DFT results

Task: estimate the HSE06 at r²SCAN's lattice result for a pair made of a substitutional Ge impurity and a substitutional N impurity in diamond cubic Si (Fd-3m) (charge state 0, C_3v symmetry).
Answer: average N–Si bond length (3 bonds of the defect N, 64-site supercell, single k-point) 1.850 Å

Task: estimate the HSE06 at r²SCAN's lattice result for N on C's site next to a vacancy of Si in 4H-SiC (P63mc) (4H polytype, charge -3, Cs symmetry).
Answer: ⟨d(N–Si)⟩ over 3 Si neighbors of the defect N 1.762 Å